Formula  Case  Theory  Remark  Solute binding energy relative to a substitutional site in bulk Mo, negative if bound [eV]
Ni at the Σ3 (111)[1-10] symmetric tilt grain boundary of bcc Mo  Mo substitutional site, 1.9 Å off the boundary plane, 1 solute/0.69 nm²  r2SCAN  this method missed its lab check  -0.34